Simulation summary

Task: estimate the DFT-r2SCAN result for the C-decorated Σ5 (310)[001] symmetric tilt grain boundary in bcc W (interstitial, 1.26 solute atoms per nm²).
Answer: shortest C–W interatomic distance 2.25 angstrom, net atomic charge of the C solute from Bader analysis -1.60 e and expansion normal to the boundary relative to the clean boundary 0.03 angstrom

Task: estimate the optB88-vdW//rev-vdW-DF2 result for Mo(CH2CHCH2)Cp(CO)2 adsorbed on Mo(321) precovered with 10.8 NH per nm² (1.67 nm² cell) (remark: the same calculation in rev-vdW-DF2 missed its lab check on clean surfaces; an adsorbed state may be short-lived; it may split as it lands).
Answer: adsorption energy, with more negative values meaning stronger binding -0.86 eV

Task: estimate the DFT-r2SCAN result for Cl trapped at a vacancy of Ti in TiSi2 (Cmcm) (remark: not checked against measurements).
Answer: log10 of the vacancy-to-host-atom ratio at which half of the chlorine is trapped at 100 °C -40.6, log10 of the vacancy-to-host-atom ratio at which half of the chlorine is trapped at 400 °C -23.0 and log10 of the vacancy-to-host-atom ratio at which half of the chlorine is trapped at 800 °C -14.8

Q: What does r2SCAN+rVV10 give for NF3 adsorbed on fluorinated bixbyite Y2O3(111), with 3.1 bridging F per nm² (coverage 0.52 per nm², intact) (remark: not checked against measurements; at best metastable, as a reacted form is lower in r2SCAN+rVV10)?
A: The Ead (negative values indicate attraction to the surface) is -0.47 eV.